Simulation summary

| formula | symmetry | functional | result | experiment |
|---|---|---|---|---|
| GaO₆Sb₃ | P2₁/c, monoclinic | r2SCAN+rVV10 | shear modulus μ 29 GPa; tensile modulus 66 GPa | - |
| Be4B6O12Se | I-43m | r2SCAN meta-GGA | shear modulus μ 140 GPa; tensile modulus 342 GPa | - |
| BaMgSiSr₄Te₄ | P4/nmm, tetragonal | r2SCAN meta-GGA | shear modulus μ 21 GPa; tensile modulus 53 GPa | - |
| Nd₃Ni₂O₉Ta | P2₁/c, monoclinic | r2SCAN+U | shear modulus μ 76 GPa | - |
| BeMoO4 | I-4 | r2SCAN+U | shear modulus μ 13 GPa; tensile modulus 24 GPa | - |
| N₂TiZr | R3̄m, rhombohedral | r2SCAN+rVV10 | shear modulus μ 171 GPa; tensile modulus 425 GPa | - |
| CaNd₃Sc₄Te₈ | P6₃mc, hexagonal | r2SCAN meta-GGA | shear modulus μ 34 GPa; tensile modulus 85 GPa | - |
| Fe₃ReSi₄ | Im3̄m, cubic | r2SCAN meta-GGA | shear modulus μ 120 GPa; tensile modulus 314 GPa | - |
| Al2TiO5 | C2/c | r2SCAN meta-GGA | shear modulus μ 129 GPa; tensile modulus 326 GPa | Al2TiO5 (Cmcm): Young's modulus 13 GPa |
| GeS | Cmcm, orthorhombic | r2SCAN+rVV10 | shear modulus μ 20 GPa; tensile modulus 49 GPa | - |
| BeS | Imm2, orthorhombic | r2SCAN meta-GGA | shear modulus μ 51 GPa; tensile modulus 125 GPa | - |
| Te2O5 | C2/c | r2SCAN+rVV10 | shear modulus μ 48 GPa; tensile modulus 116 GPa | - |